DFT results

compound; space group; system; theory; remark; result
YCuO₂; C2/m; -; HSE06; -; "a-axis length 3.522 angstrom; c 17.12 angstrom; density ρ 4.997 g cm⁻³; mean nearest-neighbour distance 1.938 angstrom; average nearest-neighbor distance around Y (CN = 6) 2.278 angstrom"
MgHg₄Se₄Te; I-4m2; -; r²SCAN; -; "a-axis length 4.418 angstrom; c 30.79 angstrom; density ρ 7.019 g cm⁻³; mean nearest-neighbour distance 2.672 angstrom; average nearest-neighbor distance around Se (CN = 4) 2.665 angstrom"
ordered Mg₀.₅Zn₀.₅O; P3m1; Al incorporated on the Zn sublattice, 1 in every 9 substituted; r²SCAN; -; "a-axis length 3.262 angstrom; c 5.137 angstrom; avg. dopant–NN distance (4 neighbors) 1.796 angstrom; volume change per atom 0.110 %"
tau-manganese aluminum; -; Ga incorporated on the Al sublattice, 1 in every 16 substituted; r²SCAN; doubtful: the k-mesh, or the interpolation on it, may be too coarse; "a-axis length 2.724 angstrom; c 3.593 angstrom"
In₈N₅As₃; P3m1; -; r²SCAN; -; "a-axis length 3.814 angstrom; c 25.04 angstrom"
petedunnite (CaZnSi₂O₆); -; In incorporated on the Si sublattice, 1 in every 8 substituted; HSE06; -; "a-axis length 10.19 angstrom; lattice constant b 9.058 angstrom; c 5.328 angstrom; avg. dopant–NN distance (4 neighbors) 2.065 angstrom; volume change per atom 4.688 %"
HfPt2S3Se3; P3m1; Br substituting for S (site 1 of 3), 1 in 12; r2SCAN+D3(BJ); -; "a-axis length 3.650 angstrom; c 16.70 angstrom; avg. dopant–NN distance (3 neighbors) 2.644 angstrom; volume change per atom 2.016 %"
Mg₂CrAl₃S₈; R-3m; -; r²SCAN; -; "a-axis length 7.175 angstrom; c 17.68 angstrom"
MoVS3Se; P3m1; -; rVV10; -; "a-axis length 3.250 angstrom; c 24.84 angstrom"
IrSn₂; Fm-3m; Bi incorporated on the Sn sublattice, 1 in every 16 substituted; r²SCAN; -; "a-axis length 6.391 angstrom; avg. dopant–NN distance (4 neighbors) 2.823 angstrom; volume change per atom 1.406 %"
Ti3Mo2Ni; P4/mmm; -; r²SCAN; -; "a-axis length 3.127 angstrom; c 9.172 angstrom"
Ir2S3; Pbcn; -; r²SCAN; -; "a-axis length 8.501 angstrom; lattice constant b 6.027 angstrom; c 6.167 angstrom"